Calculated properties

- c-silicon, nearest-neighbor Zn<sub>Si</sub>–Na<sub>i</sub> pair, charge 0, spin 1/2, about Cs symmetry, nucleus: Si with 3 Si at 2.33 to 2.41 Å, 1 Zn at 2.71 Å and 1 Na at 2.77 Å, with the most spin: r2SCAN on HSE06 geometries (remark: probably depends on the cell's size) net spin on the atom (in its Voronoi cell) 0.255 electrons